DFT results

When TaCs2OI5 [I4mm] is calculated with GGA-PBEsol, the CBM effective mass is 0.73 m0. We ran r2SCAN+D3(BJ) on IrTeF [P3m1] and found that its CBM effective mass is 0.98 m0. When Ag2AsPO6 [C2/m] is calculated with GGA-PBEsol, the CBM effective mass is 0.41 m0. When ZrHf4S6Se4 [P3m1] is calculated with r²SCAN, the CBM effective mass is 0.63 m0. We ran DFT-LDA on SnHfO4 [Cc] and found that its CBM effective mass is 0.96 m0. We ran r2SCAN+D4 on C2H8N2 [P21/c] (at 2 GPa) and found that its CBM effective mass is 0.59 m0. When SrHOCl [P63mc] is calculated with HSE, the CBM effective mass is 0.41 m0. When CdPb2S2Se [C2/m] is calculated with r²SCAN (remark: doubtful), the CBM effective mass is 0.20 m0. We ran GGA-PBEsol on monoclinic TaBiBa2O6 (-4.5% uniaxial strain along [010], other dimensions held) and found that its CBM effective mass is 0.46 m0. When Pb2MgCaP4 [I-4] is calculated with DFT-LDA, the CBM effective mass is 0.10 m0. When ZrCu2Se2Te [Imm2] is calculated with r2SCAN+rVV10 (remark: doubtful), the CBM effective mass is 1.07 m0. We ran DFT-LDA on AlRbAsH [P63mc] and found that its CBM effective mass is 0.41 m0. We ran r2SCAN+D3(BJ) on C4H5N2O3P [P21/c] (at 4 GPa) and found that its CBM effective mass is 2.03 m0. We ran GGA-PBEsol on Zn2SSe [R3m] (at 1.5 GPa) and found that its CBM effective mass is 0.14 m0. We ran HSE06+D3(BJ) on ZnSn3O4 [I4mm] and found that its CBM effective mass is 0.32 m0. We ran HSE06+D3(BJ) on Bi4SSeTe4 [Cm] and found that its CBM effective mass is 0.16 m0. When Sc2Al2B3N7 [Imm2] (on the lattice of Ga2Al2B3N7) is calculated with r2SCAN+rVV10, the CBM effective mass is 0.49 m0. When Sn2PdNiS6 [Cm] is calculated with rev-vdW-DF2, the CBM effective mass is 0.43 m0. We ran rVV10 on α-O [C2/m] (-3% biaxial strain in the (100) plane) and found that its CBM effective mass is 2.19 m0. When NbTl2SCl5 [I4mm] is calculated with rMS-RPBEl (remark: doubtful: it relaxed to a cell whose proportions differ from the given one's by over 8%), the CBM effective mass is 2.78 m0. When beta-TaNO (at 5 GPa) is calculated with HSE, the CBM effective mass is 0.82 m0. We ran r²SCAN on Ag2BaSiS3Se [Cmm2] and found that its CBM effective mass is 0.24 m0. When TaRb2FrTe4 [I-42m] is calculated with GGA-PBEsol, the CBM effective mass is 0.76 m0. We ran LDA (VWN) on MoTe2 [P-6m2] (at 2 GPa) and found that its CBM effective mass is 0.49 m0. When Al2SSe2 [I41md] is calculated with TM, the CBM effective mass is 0.40 m0. We ran r²SCAN on NaBaCoH6 [F-43m] (+2.25% shear strain between [110] and [001]) (remark: doubtful) and found that its CBM effective mass is 0.99 m0. When OsBaF6 [R-3] is calculated with HISS (remark: doubtful), the CBM effective mass is 6.69 m0. We ran r²SCAN on MnAg2SiSe4 [I-4] (on the lattice of Na2MnSiSe4) and found that its CBM effective mass is 0.17 m0. We ran HSE on β-Li3N [P63/mmc] (+3% shear strain between [11-20] and [1-100]) and found that its CBM effective mass is 0.35 m0. We ran mBJ on VLiSe2 [R3m] and found that its CBM effective mass is 1.00 m0. When Li6PO5I [F-43m] (+1% biaxial strain in the (001) plane) is calculated with DFT-LDA, the CBM effective mass is 0.53 m0. When TiBr2I2 [Cmmm] (+1.8% shear strain between [001] and [100]) is calculated with HSE06+D3 (remark: doubtful), the CBM effective mass is 0.67 m0.